K2AgVS4 (space group C2/c), neutral V-on-Ag antisite, 32-atom cell, from the pure elements | HSE06 | ΔE_f -2.0 eV
monoclinic Ga6InP3Sb4 (space group No. 8), neutral point defect Sb_Ga (site 1 of 6), relative to the pure elements, supercell of 42 atoms | SevenNet-0 (machine-learned potential) | ΔE_f 0.8 eV
monoclinic SnGa6ZnN8 (space group No. 6), neutral point defect Zn_Ga (site 5 of 6), relative to the pure elements, supercell of 32 atoms | r²SCAN | ΔE_f 2.2 eV
trigonal HgCd7S2Se6 (space group No. 156), neutral point defect v_S (next to 4 Cd), relative to the pure elements, supercell of 32 atoms | SevenNet-0+D3(BJ) (machine-learned potential) | ΔE_f 2.8 eV
trigonal Ti2SiMoC4 (space group No. 156), neutral point defect Ti_Mo (site 2 of 2), relative to the pure elements, supercell of 48 atoms | r²SCAN+SOC (remark: doubtful: it includes the strain energy of another functional's geometry) | ΔE_f -1.6 eV
trigonal Ag3Rh2Mg4 (space group No. 164), neutral point defect Mg_Rh, relative to the pure elements, supercell of 36 atoms | PET-OMAD-S (machine-learned potential) | ΔE_f 0.9 eV
tetragonal Ga4Au3PdY2 (space group No. 115), neutral point defect v_Au (5-fold site), relative to the pure elements, supercell of 30 atoms | optPBE-vdW (remark: doubtful: it includes the strain energy of another functional's geometry) | ΔE_f 0.7 eV
monoclinic Pd3PtSe8 (space group No. 12), neutral point defect Se_Pd (site 2 of 2), relative to the pure elements, supercell of 36 atoms | rVV10 (remark: doubtful: the cell, or its vacuum, may be too small for this result) | ΔE_f 1.2 eV
monoclinic SnPb4Se4Te (space group No. 8), neutral point defect Sn_i, relative to the pure elements, supercell of 30 atoms | optB86b-vdW (remark: doubtful: it includes the strain energy of another functional's geometry) | ΔE_f 2.3 eV
hexagonal Ru5Si3 (space group No. 193), neutral point defect v_Si, Si-rich environment, 32 atoms per supercell | PBEsol | ΔE_f 3.1 eV
hexagonal Sn2Ni4CaSr (space group No. 187), neutral point defect v_Ca, relative to the pure elements, supercell of 32 atoms | PBEsol | ΔE_f 3.3 eV
trigonal Ga4Co2Hf3 (space group No. 143), neutral point defect Hf_Ga (12-fold site), relative to the pure elements, supercell of 27 atoms | r²SCAN | ΔE_f 1.1 eV
rhombohedral Sb4Te2S (space group No. 166), neutral point defect v_S, relative to the pure elements, supercell of 28 atoms | PET-MAD-S 1.6+D3(BJ) (machine-learned potential) | ΔE_f 1.7 eV
monoclinic Cu4AuSi (space group No. 12), neutral point defect v_Si, relative to the pure elements, supercell of 24 atoms | r²SCAN+SOC (remark: doubtful: it includes the strain energy of another functional's geometry) | ΔE_f 0.2 eV
monoclinic Ga2InScO6 (space group No. 8), neutral point defect v_O (next to 1 Ga), relative to the pure elements, supercell of 30 atoms | GAM (remark: doubtful: it includes the strain energy of another functional's geometry) | ΔE_f 4.1 eV
rhombohedral InZn2La4 (space group No. 166), neutral point defect La_Zn, relative to the pure elements, supercell of 28 atoms | SevenNet-l3i5 (machine-learned potential) | ΔE_f 0.9 eV
tetragonal Sn2Ge3 (space group No. 80), neutral point defect Sn_Ge (next to 3 Ge and 1 Sn), Sn-rich environment, 30 atoms per supercell | PBEsol | ΔE_f 0.1 eV
monoclinic AlGa2As3 (space group No. 4), neutral point defect v_As (next to 1 Al and 3 Ga), relative to the pure elements, supercell of 72 atoms | r²SCAN+D3(BJ)-ATM (remark: doubtful: it includes the strain energy of another functional's geometry) | ΔE_f 3.9 eV
Cd4HgS4Se (space group Cm), neutral S vacancy (site 2 of 4), 30-atom cell, from the pure elements | r²SCAN | ΔE_f 3.1 eV
orthorhombic Al8CuPt2Ir (space group No. 21), neutral point defect Al_Pt (next to 8 Al and 2 Ir), relative to the pure elements, supercell of 36 atoms | HSE06 (remark: doubtful: it includes the strain energy of another functional's geometry) | ΔE_f 1.6 eV
Hf3S2SeTe3 (space group Cm), neutral Te-on-S antisite (site 2 of 2), 27-atom cell, from the pure elements | LDA (remark: doubtful: it includes the strain energy of another functional's geometry) | ΔE_f 1.2 eV
orthorhombic ZnBeSeTe (space group No. 25), neutral point defect Be_Te, relative to the pure elements, supercell of 32 atoms | r²SCAN | ΔE_f 4.4 eV
In3AlN4 (space group Pm), neutral In vacancy (site 6 of 6), 32-atom cell, from the pure elements | r²SCAN+D3(BJ) | ΔE_f 6.4 eV
tetragonal Ca2LiNTe (space group No. 123), neutral point defect v_Li, relative to the pure elements, supercell of 30 atoms | PET-OMat-S (machine-learned potential) | ΔE_f 1.9 eV
monoclinic Cu3Pt2 (space group No. 12), neutral point defect B_i, Pt-rich environment, 30 atoms per supercell | r²SCAN | ΔE_f 0.6 eV
tetragonal PdFe2Nb (space group No. 123), neutral point defect Nb_Fe, relative to the pure elements, supercell of 32 atoms | MACE-MPA-0 (machine-learned potential) | ΔE_f 0.5 eV
cubic AuPtCa2 (space group No. 225), neutral point defect v_Pt, relative to the pure elements, supercell of 32 atoms | PBEsol | ΔE_f 1.3 eV
rhombohedral Sc2NO (space group No. 166), neutral point defect v_O, relative to the pure elements, supercell of 28 atoms | mBEEF (remark: doubtful: it includes the strain energy of another functional's geometry) | ΔE_f 6.5 eV
hexagonal Sn3AgZr5 (space group No. 193), neutral point defect v_Zr (14-fold site), relative to the pure elements, supercell of 36 atoms | PBEsol | ΔE_f 2.8 eV
tetragonal Ti2CaSrO6 (space group No. 121), neutral point defect Sr_Ca, relative to the pure elements, supercell of 40 atoms | LDA (remark: doubtful: it includes the strain energy of another functional's geometry) | ΔE_f -0.3 eV
orthorhombic Hf4SiN2 (space group No. 63), neutral point defect v_Si, relative to the pure elements, supercell of 42 atoms | HSE06 (remark: doubtful: it includes the strain energy of another functional's geometry) | ΔE_f 2.1 eV
SrRhGe2Si (space group I4mm), neutral Si vacancy, 45-atom cell, from the pure elements | PET-OMAD-S (machine-learned potential) | ΔE_f 1.8 eV